First-principles data

r2SCAN run on cubic ZrMnRu2 [#225] finished: cell volume per atom = 16 A^3/atom
HSE06 run on spinel ZnCr2O4 finished: calculated smallest valence-to-conduction band separation at the same k-point = 4.60 eV
r2SCAN run on MgPtO3 [R-3] finished: calculated band gap Eg = 2.5 eV
r2SCAN run on orthorhombic YCrS3 [#62] (remark: the magnetic order is undecided) finished: total magnetic moment per atom = 0.6 μB per atom
r2SCAN run on orthorhombic TaCuSi [#62], spin-paired calculation finished: enthalpy of formation = -0.4 eV/atom
r2SCAN run on monoclinic Ba2Eu(BO3)2 [#12] finished: largest site-resolved magnetic moment = 6.67 μ_B, volume magnetization μ0M = 0.51 T, magnitude of the spin polarization at the Fermi level = 91 %, magnetic energy difference ΔE = E_other − EFM (lowest-energy other order) = 1 meV per magnetic atom
r2SCAN+U run on trigonal Li2MnTeO6 [#163] finished: total magnetic moment per atom = 0.0 μB per atom
PBE run on CsLi2CoH6 [Cmmm] finished: theoretical density = 2.70 g/cm3, cohesive energy per atom = 2.59 eV/atom
r2SCAN run on anatase-type ZrO2 [#141] finished: theoretical density = 4.75 g/cm3, decomposition energy (negative if stable) = 48 meV atom⁻¹, cohesive energy per atom = 7.48 eV/atom [experiment: ZrO2 (phase not stated): density = 6.1 g/cm³ (ceramic, approximate value), cohesive energy = 7.6 eV per atom]
r2SCAN+rVV10 run on orthorhombic CsAgAu2Te2 [#66] finished: total magnetic moment per atom = 0.0 μB per atom
r2SCAN+rVV10 run on tetragonal CsKLi2Cl4 [#82] finished: cell volume per atom = 27 A^3/atom
G0W0 with the Bethe-Salpeter equation (from r2SCAN) run on tetragonal CaBiO2I [#107] finished: lowest zero-momentum exciton energy EX (G0W0/BSE) = 3.78 eV, calculated excitonic binding energy entering the optical bandgap = 0.21 eV
r2SCAN run on rhombohedral CuCo2O4 [#160] finished: total magnetic moment per atom = 0.0 μB per atom
PBE run on hexagonal LuMg2Ir2Ga3 [#187] finished: theoretical density = 9.27 g/cm3, decomposition energy (negative if stable) = 88 meV atom⁻¹, cohesive energy per atom = 4.18 eV/atom, density of states at the Fermi level = 0.40 per eV per atom
r2SCAN run on URhGa5 [P4/mmm] finished: theoretical density = 9.05 g/cm3, decomposition energy (negative if stable) = -37 meV atom⁻¹, cohesive energy per atom = 4.13 eV/atom, density of states at the Fermi level = 0.38 per eV per atom
r2SCAN run on tetragonal Y3C4S [#123] finished: theoretical density = 4.72 g/cm3, cohesive energy per atom = 6.47 eV/atom, density of states at the Fermi level = 0.20 per eV per atom
r2SCAN run on hexagonal Mo3Pt [#194] finished: enthalpy of formation = 0.0 eV/atom
r2SCAN run on Tb3Mg11Ru2 [P4/mmm] finished: theoretical density = 4.36 g/cm3, decomposition energy (negative if stable) = 26 meV atom⁻¹, density of states at the Fermi level = 0.42 per eV per atom
PBE run on cubic CoPd3 [#221] finished: enthalpy of formation = 0.0 eV/atom
r2SCAN run on Cs2TcF6 [P-3m1] finished: current spin polarization along the optimal direction = 0.0 %, maximum altermagnetic spin splitting = 0.00 eV, average altermagnetic (AM) splitting of opposite-spin bands = 0.000 eV
r2SCAN run on tetragonal Mn3Fe2Ga [#109] finished: cell volume per atom = 13 A^3/atom
r2SCAN+U run on tetragonal Ra6Ni2O9 [#87] finished: largest site-resolved magnetic moment = 1.87 μ_B, volume magnetization μ0M = 0.00 T, magnetic energy difference ΔE = E_other − EFM (lowest-energy other order) = -1 meV per magnetic atom
r2SCAN run on tetragonal EuPt2As2 [#129] finished: cell volume per atom = 20 A^3/atom
HSE06 run on tetragonal RhTaO4 [#109] finished: calculated smallest valence-to-conduction band separation at the same k-point = 2.75 eV
PBEsol+DMFT at 600 K with a fixed double counting run on tetragonal LuMn2Si2 [#139], double counting: fixed, kelvin: 600 finished: magnetic-ion PDOS normalized to the total DOS at the poorer DMFT gap edge (0 when the gap is absent or determined by a wide band) = 0.0 %, mean long-time local moment on manganese in dynamical mean-field theory = 2.0 μ_B
r2SCAN run on tetragonal LiMn2AgAs2 [#129] finished: theoretical density = 5.54 g/cm3, cohesive energy per atom = 3.24 eV/atom
PBE run on tetragonal Hf3Pt15Sn2 [#123] finished: theoretical density = 18.54 g/cm3, decomposition energy (negative if stable) = -8 meV atom⁻¹, cohesive energy per atom = 6.23 eV/atom, density of states at the Fermi level = 0.19 per eV per atom
r2SCAN run on wurtzstannite Cu2MnGeS4 finished: theoretical density = 4.18 g/cm3, decomposition energy (negative if stable) = 0 meV atom⁻¹, cohesive energy per atom = 3.93 eV/atom [experiment: density = 4.11 g/cm³ (orthorhombic, X-ray density)]
PBEsol run on trigonal NiTiS2 [#156] finished: total magnetic moment per atom = 0.0 μB per atom
r2SCAN+D4 run on rhombohedral Lu(OH)3 [#161] finished: theoretical density = 5.32 g/cm3, decomposition energy (negative if stable) = 50 meV atom⁻¹
r2SCAN+U run on monoclinic Ca4FeO5 [#5] finished: largest site-resolved magnetic moment = 3.45 μ_B, volume magnetization μ0M = 0.00 T, magnetic energy difference ΔE = E_other − EFM (lowest-energy other order) = -15 meV per magnetic atom
r2SCAN+rVV10 run on orthorhombic UNF2 [#63] finished: theoretical density = 9.43 g/cm3, cohesive energy per atom = 6.16 eV/atom